Computed values

According to HSE06, tungsten at the lithium position (W_Li) in layered lithium niobite (substituted fraction x = 1/8) has a computed largest spacing between adjacent energy levels near the Fermi level of 0.440 eV, a computed energy separation between the highest filled and lowest empty states of 0.000 eV, a net spin magnetization integrated over the cell of 1 μB and a maximum local spin moment of 1.095 μB.
At the r²SCAN+D3(BJ) level, carbon at the nitrogen position (C_N) in SbN₂F₅ [Immm] (substituted fraction x = 1/8) (remark: doubtful: two programs disagree under rVV10) shows a maximum local spin moment of 0.291 μB.
According to HISS, a (100)-oriented surface of VW₈ [I4/mmm] (18.8 Å thick film) has a vacuum work function of 4.10 eV.
At the SevenNet-0 (machine-learned potential) level, Ba3Mg4Au4 [Immm] shows a G_Hill of 14.19 GPa, a polycrystalline Young's modulus (Hill) of 37.73 GPa, a ν_VRH of 0.329, a longitudinal wave velocity of the polycrystalline aggregate of 2.827 km/s, a vt (polycrystal) of 1.427 km/s and a Debye characteristic temperature from elastic data of 156.7 K.
At the PBEsol level, a neutral scandium vacancy defect (v_Sc) in SrScPt₂In [I4̄m2] (25-atom supercell) shows a density of states within about 0.4 eV of the Fermi energy of 0.597 states/eV per atom.
According to LDA, a (010)-oriented surface of ordered In₀.₅Al₀.₅P₀.₂₅Sb₀.₇₅ [Cm] (6.6 Å thick film) has a conduction band minimum below the vacuum level of 4.84 eV.
According to r2SCAN, NiCu₄Al₂ [R3m] has a density of states within about 0.4 eV of the Fermi energy of 0.399 states/eV per atom.
At the SCAN level, SrSn₂O₃ [Cmcm] shows a harmonic average of the effective mass of holes over crystal directions of 0.248 m_0.
According to r²SCAN+D3(BJ)-ATM, a neutral hydrogen interstitial (Hᵢ) in Fr₂MgH₄ [I4/mmm] (35-atom supercell) (remark: doubtful: differences from other cells or methods may come from unequal k-meshes, smearings or other settings) has a maximum local spin moment of 0.741 μB.
According to rMS-RPBEl, a (0001) film of YbAl2Ge2 (about 14 Å thick, with Ga for the outermost Al) (remark: doubtful) has a vacuum work function of 4.49 eV.
According to PBEsol, manganese at the niobium position (Mn_Nb) (site 2 of 2) in alpha-niobium subcarbide [Pnma] (substituted fraction x = 1/16) has a cell length a of 10.76 Å, a unit-cell parameter b of 3.064 Å, a c-axis lattice parameter of 4.911 Å, a ⟨d⟩ from the doped site to its 3 NNs of 2.031 Å and an atomic volume change ΔΩ/Ω0 of -2.058 %.
At the PBE0-1/3 level, Sr₂MnZnO₂S₂ [Cm] shows a computed largest spacing between adjacent energy levels near the Fermi level of 4.663 eV, a computed energy separation between the highest filled and lowest empty states of 4.663 eV and a maximum local spin moment of 4.441 μB.